Calculated properties

Within DFT (PBEsol), Co1 Ge4 Ni2 Ti1 (No. 6) (biaxial ε_∥ = +2%, (100) plane) is found to have a volume per atom of 14 Å3/atom.
Within PET-OMat-S (machine-learned potential), Co1 Ge2 Mn2 Ni1 (No. 187) (biaxial ε_∥ = -1.5%, (0001) plane) is found to have a volume per atom of 12 Å3/atom.